Computed values

Q: What does r2SCAN give for an In atom (bonded to 6 O; 3.61 Å from the defect) at an O vacancy with one H 3.9 Å away (charge -1; as H on metal; the missing O was bonded to 1 In and 3 Zn; the metals nearest to the vacant site are Zn at 1.5 Å, Zn at 1.7 Å, Zn at 1.8 Å, Zn at 2.6 Å and Zn at 2.9 Å) in a-InZnO (In:Zn = 1:3) (remark: not checked against measurements; a learned potential made the glass; metals trap two of the electrons, and in HSE06 such forms are almost never as stable as charge +1; without the cell's charged background, about 0.2 eV higher per unit of positive charge; with the core hole its sign may differ)?
A: The initial-state ΔBE(In 1s) vs. the In mean in the defect-free film is -0.38 eV and the initial-state In 1s core-level binding energy shift relative to the same atom in the defect-free structure is -0.03 eV.

Task: estimate the r2SCAN on HSE06 geometries result for As on Ge's site in rutile GeO2 (P42/mnm) (charge 0, spin 1/2, about D2h symmetry, nucleus: As with 6 O at 1.93 to 1.96 Å, part of the defect and with the most spin) (remark: this charge is never the stable one).
Answer: local spin population from Voronoi analysis 0.265 electrons